Q: What does r2SCAN give for a neutral Nb vacancy (V_Nb) (9-fold site) in Ir1 Nb4 Ru5 (space group P-1, triclinic) (30-atom supercell)?
A: The density of states N(E) averaged over approximately EF ± 0.4 eV is 0.701 states/eV per atom.

Q: What does r2SCAN give for Pt at a substitutional site (Pt_Nb) in Nb (1 in every 32 substituted)?
A: The density of states N(E) averaged over approximately EF ± 0.4 eV is 1.249 states/eV per atom.